Task: estimate the LAK on r2SCAN geometries result for a Zn atom (neighbours O at 1.85, 1.93, 2.00 and 2.11 Å; nearest metal Ga at 2.74 Å; 2.32 Å from the defect) at interstitial H (charge +1; as a hydroxyl; nearest metals Zn at 2.3 Å, In at 2.5 Å, In at 2.6 Å, Ga at 2.8 Å and Zn at 3.0 Å) in InGaZnO<sub>4</sub> with an amorphous structure (remark: such values missed their lab check; a learned potential made the glass; the sign means little, as η is near 1).
Answer: quadrupole coupling C_Q of ⁶⁷Zn 32.1 MHz and field-gradient asymmetry η 0.96